[transition-state theory on HSE06-D3(BJ)//r²SCAN+rVV10 with a CCSD(T) cluster correction] Si(001)-(2×1):H surface, apart from the reacting sites, reaction H* + Cl* → HCl(g) (recombinative desorption) at neighbouring atoms of two dimers in one row (Si-H and Ge-Cl), 2.36 nm² cell (remark: r2SCAN+rVV10 missed its lab check on barriers; a lower path may exist; the saddle may be that of another motion): log10 of the rate constant in s⁻¹ at 400 °C = -5.8, log10 of the rate constant in s⁻¹ at 600 °C = -1.1, log10 of the rate constant in s⁻¹ at 800 °C = 1.8, log10 of the rate constant in s⁻¹ at 1000 °C = 3.9
[transition-state theory on r²SCAN+rVV10] Si(111), with one H on each top Si atom, etch step (*Si)SiCl3 → *SiCl + SiCl2(g) (SiCl2 leaving), 1.15 nm² cell (remark: this method missed its lab check on barriers): log10 of the rate constant for crossing the barrier (in s⁻¹) at 25 °C = -19.1, log10 of the rate constant for crossing the barrier (in s⁻¹) at 250 °C = -5.2, log10 of the rate constant for crossing the barrier (in s⁻¹) at 600 °C = 2.2
[transition-state theory on HSE06-D3(BJ)//r²SCAN+rVV10] bare Si(001)-2×1 surface, reaction SiH4(g) → SiH3* + H* (dissociative adsorption; SiH3 goes to the C atom and H to the Si atom) at the two atoms of one dimer (bare Si and bare C), 2.36 nm² cell (remark: r2SCAN+rVV10 missed its lab check on barriers): log10 k_ads→TS (k in s⁻¹) at 1000 °C = 11.5
[transition-state theory on r²SCAN+rVV10] otherwise uncovered Si(001)-2×1 surface, one P atom buried just below the reacting site, reaction H* + H* → H2(g) (recombinative desorption) at the two atoms of one dimer (Si-H and Si-H), 2.36 nm² cell (remark: this method missed its lab check on barriers): log10 of the rate constant in s⁻¹ at 400 °C = -5.8, log10 of the rate constant in s⁻¹ at 600 °C = -1.3, log10 of the rate constant in s⁻¹ at 800 °C = 1.4, log10 of the rate constant in s⁻¹ at 1000 °C = 3.4
[transition-state theory on HSE06-D3(BJ)//r²SCAN+rVV10] α-cristobalite SiO2(101) with 4.9 single Si-OH groups per nm², reaction O-SiMe3* + WF6 → O-WF5* + SiMe3F (inhibitor's displacement; following O-H* + SiMe3(NMe2) → O-SiMe3* + HNMe2; the grafted Si is bonded to one O of the surface), 1.63 nm² cell (remark: not checked against measurements; a higher saddle may lie on the way): log10 k_ads→TS (k in s⁻¹) at 300 °C = -8.0, log10 k_ads→TS (k in s⁻¹) at 400 °C = -5.4
[transition-state theory on r²SCAN+rVV10] β-Si3N4(0001) with 6.0 OH and 6.0 NH per nm², etch step (*N)2(*NH)SiF + HF(g) + H2O(g) → (*N)(*NH)SiF2 + *NH + H2O(g) (HF breaking the Si-N back bond (to *N), with H2O as the proton's relay), 1.50 nm² cell (remark: this method missed its lab check on barriers; the surface is metastable, as it has a lower form): log10 k_ads→TS (s⁻¹) at 25 °C, adsorbed state as reactant = -8.3, log10 k_ads→TS (s⁻¹) at 250 °C, adsorbed state as reactant = 0.1, log10 k_ads→TS (s⁻¹) at 600 °C, adsorbed state as reactant = 4.4
[transition-state theory on RPBE//r²SCAN+rVV10] otherwise clean Ge(001)-2×1, reaction H* + H* → H2(g) (recombinative desorption) at the two atoms of one dimer (Ge-H and Ge-H), 2.56 nm² cell (remark: r2SCAN+rVV10 missed its lab check on barriers; a higher saddle may lie on the way; other bonds change too; the surface rearranged as it relaxed): log10 of the rate constant in s⁻¹ at 300 °C = -0.9, log10 of the rate constant in s⁻¹ at 400 °C = 1.3, log10 of the rate constant in s⁻¹ at 500 °C = 2.9
[transition-state theory on ωB97M-V//r²SCAN+rVV10] otherwise H-covered GaN(0001), reaction NH2* + H* → NH* + H2(g) (elimination from an adsorbed fragment; the group's H leaves with the other site's H) at two neighbouring top atoms (Ga-NH2 and Ga-H), H on three top atoms in four, 1.05 nm² cell (remark: not checked against measurements; the surface rearranged as it relaxed): log10 of the rate constant in s⁻¹ at 700 °C = 3.3, log10 of the rate constant in s⁻¹ at 900 °C = 5.0, log10 of the rate constant in s⁻¹ at 1100 °C = 6.3